First-principles data

crystal & symmetry & system & theory & density of electronic states g(E) within roughly 0.4 eV on either side of the Fermi level [states/eV per atom] \\
\hline
Rh2As & Fm-3m & Sn substituting for As, 1 in 8 & r2SCAN & 0.416 \\